Computed values

At the HSE06 hybrid DFT level, interstitial S diffusion in bixbyite Y2O3 (path: the lowest for long-range travel, charge +2) (remark: not checked against measurements) shows a migration barrier of 1.30 eV, a migration volume (positive if pressure raises the barrier) of -1.0 Å³, a slope of the migration barrier with tensile biaxial strain in the (001) plane (minimum over orientations) of -59 meV/%, a slope of the migration barrier with tensile biaxial strain in the (001) plane (maximum over orientations) of 115 meV/%, a slope of the migration barrier with tensile strain under uniaxial stress along [110] (minimum over orientations) of -106 meV/% and a slope of the migration barrier with tensile strain under uniaxial stress along [110] (maximum over orientations) of 84 meV/%.